First-principles data

Within r2SCAN ΔSCF on r2SCAN+rVV10 geometries, a surface Ti atom (bonded to 5 N, and to S of the adsorbate; level with the adsorbate-free surface's top heavy atom) beside reacted SOCl2 (split into OS (on Ti) and 2 × Cl (on Ti)) on bare (100) face of TiN (coverage 0.86 per nm²) (remark: its lab check passed, but had no case like this; other products may be lower) is found to have an EB(Ti 2p3/2) − EB(substrate Ti 2p3/2) of 0.31 eV, an initial-state component of the Ti 2p3/2 binding energy shift with respect to the substrate line of 0.26 eV and a Ti 2p3/2 final-state shift vs. the substrate line of 0.05 eV.
Within HSE06 ΔSCF on r2SCAN+rVV10 geometries, a surface Ti atom (bonded to 2 F and 4 O, and to O of the adsorbate; 1.4 Å below the adsorbate-free surface's top heavy atom) beside intact adsorbed iPrOH on fluorinated anatase TiO2(101) slab with F densities of 5.2 nm⁻² (terminal) and 5.2 nm⁻² (bridging) (coverage 0.86 per nm²) (remark: its lab check passed, but had no case like this; less sure, as electrons probably drifted into a level that the hole pulls down; less sure for a transition metal in a compound) is found to have an EB(Ti 2p3/2) − EB(substrate Ti 2p3/2) of 0.71 eV.